Calculated properties

When tantalum phosphide in #187 is calculated with vdW-DF-C09, the density of states N(E) averaged over approximately EF ± 0.2 eV is 0.153 states/eV per atom. We ran r2SCAN on Ba2PbSnO6 in #123 (remark: doubtful) and found that its density of states N(E) averaged over approximately EF ± 0.2 eV is 0.021 states/eV per atom. We ran r2SCAN on face-centered cubic ruthenium metal and found that its density of states N(E) averaged over approximately EF ± 0.2 eV is 1.050 states/eV per atom and its avg. Fermi velocity vF is 7.052 10⁵ m/s. When Ba2TiTaO6 in #123 is calculated with LDA, the density of states N(E) averaged over approximately EF ± 0.2 eV is 0.196 states/eV per atom. When sodium in #229 is calculated with r²SCAN+D3(BJ), the density of states N(E) averaged over approximately EF ± 0.2 eV is 0.428 states/eV per atom and the avg. Fermi velocity vF is 11.24 10⁵ m/s. When Sr2TiNbO6 in #123 (-2% (001) biaxial strain) is calculated with vdW-DF-cx, the density of states N(E) averaged over approximately EF ± 0.2 eV is 0.194 states/eV per atom. When AgSn in #221 is calculated with PBE, the density of states N(E) averaged over approximately EF ± 0.2 eV is 0.370 states/eV per atom, the avg. Fermi velocity vF is 11.64 10⁵ m/s, the C11 is 58.21 GPa, the C12 is 64.67 GPa and the C44 is 8.62 GPa. When Ag5CuSn2 in #25 (uniaxially strained by -1.5% along [100]) is calculated with PW91, the density of states N(E) averaged over approximately EF ± 0.2 eV is 0.282 states/eV per atom. When GdYTe2 in P-6m2 (+2.4% biaxial strain in the (11-20) plane, other dimensions held) is calculated with PBEsol (remark: doubtful), the density of states N(E) averaged over approximately EF ± 0.2 eV is 1.254 states/eV per atom and the near-EF spin polarization is -44.32 %. We ran LDA on TiTaCAl in #160 (with the lattice vectors of TiTaCSi) and found that its density of states N(E) averaged over approximately EF ± 0.2 eV is 0.357 states/eV per atom and its avg. Fermi velocity vF is 3.633 10⁵ m/s. We ran vdW-DF-C09 on ZrWN in #8 (with the lattice vectors of TiWN) and found that its density of states N(E) averaged over approximately EF ± 0.2 eV is 0.299 states/eV per atom. We ran r²SCAN+SOC on LiCaGa in #187 and found that its density of states N(E) averaged over approximately EF ± 0.2 eV is 0.740 states/eV per atom. When Cu2AgSn in Fm-3m (on the lattice of Cu2NiSn) is calculated with LDA, the density of states N(E) averaged over approximately EF ± 0.2 eV is 0.184 states/eV per atom and the avg. Fermi velocity vF is 13.81 10⁵ m/s. When MoReSe4 in P-6m2 (at 3 GPa) is calculated with PBE, the density of states N(E) averaged over approximately EF ± 0.2 eV is 0.489 states/eV per atom. We ran PBE on Sr2CuCl4I2 in #139 (under 3 GPa) and found that its density of states N(E) averaged over approximately EF ± 0.2 eV is 0.351 states/eV per atom. When ordered W0.6Mo0.4 in #69 (-3% (001) biaxial strain) is calculated with WC, the density of states N(E) averaged over approximately EF ± 0.2 eV is 0.532 states/eV per atom.